{"formula": "HfTi3", "sg": "Imm2", "case": "(100) surface, 9.0 Å film", "xc": "r2SCAN meta-GGA", "vacuum work function [eV]": 3.27}